{"formula": "Mg2RhSb", "sg": "Fm-3m, No. 225", "xc": "r2SCAN", "bandwidth of hyperbolic dispersion [eV]": 0.00, "chroma": 9, "CIE 1976 lightness (L*)": 85, "a*": 2, "b* value": 9, "lowest plasma energy ħω_p over all polarisations [eV]": 6.05}
{"formula": "Y3IrI3", "sg": "P63/mcm", "xc": "r2SCAN+rVV10", "net transport spin polarization along the majority-spin direction [%]": 0.0, "root mean square Fermi velocity [10⁵ m/s]": 2.44, "lowest Drude plasma frequency in any crystal direction [eV]": 0.91, "product of bulk resistivity and electron mean free path [10⁻¹⁶ Ω m²]": 59.7, "resistivity × electron MFP, best axis [10⁻¹⁶ Ω m²]": 27.2, "resistivity scaling figure of merit ρ_0 × λ (worst axis) [10⁻¹⁶ Ω m²]": 148.1}